SnInY₄N₂ [P6̄m2] by r²SCAN -> number of 5s electrons per tin atom in filled states 1.5, occupied Sn 5s band centre relative to EF -7.23 eV, number of 5p electrons per tin atom in filled states 2.8, occupied Sn 5p band centre relative to EF -2.24 eV, number of 2p electrons per nitrogen atom in filled states 4.1, occupied N 2p band centre relative to EF -3.69 eV
Ti₄SrO₈ [P1̄] by r2SCAN+U -> number of 3d electrons per titanium atom in filled states 2.0, occupied Ti 3d band centre relative to the VBM -4.62 eV, number of 2p electrons per oxygen atom in filled states 5.0, occupied O 2p band centre relative to the VBM -4.89 eV
Cr₃Zn₂O₈ [P6₃mc] by r2SCAN+U -> number of 3d electrons per zinc atom in filled states 9.9, occupied Zn 3d band centre relative to the VBM -4.72 eV, number of 3d electrons per chromium atom in filled states 3.9, occupied Cr 3d band centre relative to the VBM -3.03 eV, number of 2p electrons per oxygen atom in filled states 5.0, occupied O 2p band centre relative to the VBM -3.42 eV
Ba₃As₂O [Pbam] by r2SCAN+rVV10 -> number of 5p electrons per barium atom in filled states 5.9, occupied Ba 5p band centre relative to the VBM -13.32 eV, number of 4s electrons per arsenic atom in filled states 1.8, occupied As 4s band centre relative to the VBM -10.04 eV, number of 4p electrons per arsenic atom in filled states 4.4, occupied As 4p band centre relative to the VBM -2.01 eV
CsRbGeBr4 [I4mm] by r2SCAN+rVV10 -> number of 5p electrons per cesium atom in filled states 6.0, occupied Cs 5p band centre relative to the VBM -8.32 eV, number of 4p electrons per rubidium atom in filled states 6.0, occupied Rb 4p band centre relative to the VBM -11.15 eV, number of 4s electrons per germanium atom in filled states 1.9, occupied Ge 4s band centre relative to the VBM -7.02 eV
ordered LaMg₀.₂Zn₀.₈ [P4/mmm] by r²SCAN -> number of 5d electrons per lanthanum atom in filled states 2.7, occupied La 5d band centre relative to EF -1.44 eV, number of 4f electrons per lanthanum atom in filled states 0.1, occupied La 4f band centre relative to EF -0.87 eV, number of 3d electrons per zinc atom in filled states 9.9, occupied Zn 3d band centre relative to EF -7.15 eV
C₆H₆Cl₂CuN₄ [P2₁] by r2SCAN+rVV10 -> number of 3d electrons per copper atom in filled states 9.3, occupied Cu 3d band centre relative to the VBM -2.26 eV, number of 2p electrons per carbon atom in filled states 2.6, occupied C 2p band centre relative to the VBM -5.63 eV, number of 2p electrons per nitrogen atom in filled states 3.6, occupied N 2p band centre relative to the VBM -5.96 eV
ZnPd₂Ba₂ [Immm] by r²SCAN -> number of 5p electrons per barium atom in filled states 6.0, occupied Ba 5p band centre relative to EF -14.12 eV, number of 4d electrons per palladium atom in filled states 9.6, occupied Pd 4d band centre relative to EF -2.90 eV, number of 3d electrons per zinc atom in filled states 10, occupied Zn 3d band centre relative to EF -7.35 eV